Calculated properties

Ti6P2O [C2/m] was studied in r2SCAN meta-GGA, where its bulk modulus equals 170 GPa.
tetragonal Sr2NiSbO6 [I4/m] was studied in r²SCAN+U, where its mean Bader basin volume (Sr) equals 15.4 Å³, its mean Bader basin volume (Ni) equals 7.7 Å³, its mean Bader basin volume (Sb) equals 8.6 Å³ and its mean Bader basin volume (O) equals 12.4 Å³.
Within r²SCAN+rVV10, triclinic C7H13N3O3 [P-1] is found to have an electrons per atom (filled shells, C 2p) of 2.6, a band centre from the valence band top (filled shells, C 2p) of -5.21 eV, an electrons per atom (filled shells, H 1s) of 0.6, a band centre from the valence band top (filled shells, H 1s) of -5.50 eV, an electrons per atom (filled shells, O 2p) of 4.8 and a band centre from the valence band top (filled shells, O 2p) of -3.08 eV.
TlCuScCl6 [C2] was studied in r²SCAN+U+rVV10, where its net magnetic moment equals 0.0 μB/atom.
Within r2SCAN meta-GGA, Ba3Co4Ge4 [I-43m] is found to have a reflectance (450 nm) of 45 %, a reflectance (550 nm) of 48 %, a reflectance (633 nm) of 51 % and a reflectance (650 nm) of 51 %.
tetragonal RbLiZn2O3 [P4_2/mnm] was studied in r2SCAN meta-GGA, where its quadrupole coupling size (Li) equals 0.156 MHz, its highest NQR line (Li) equals 0.082 MHz, its field gradient Vzz (Zn) equals 4.79 ×10²¹ V/m², its field gradient's asymmetry (Zn) equals 0.52, its quadrupole coupling size (Zn) equals 14.1 MHz and its highest NQR line (Zn) equals 4.05 MHz.
Within r2SCAN meta-GGA, monoclinic MgTi2Pd8 [C2/m] is found to have an electrons per atom (filled shells, Ti 3d) of 2.7, a band centre from the Fermi level (filled shells, Ti 3d) of -2.64 eV, an electrons per atom (filled shells, Pd 4d) of 9.3 and a band centre from the Fermi level (filled shells, Pd 4d) of -3.17 eV.
monoclinic Ag4Br2Cl2F [C2/m] was studied in r2SCAN meta-GGA, where its mean spins with what they induce (Br) equals 0.09 μB and its mean spins with what they induce (Cl) equals 0.05 μB.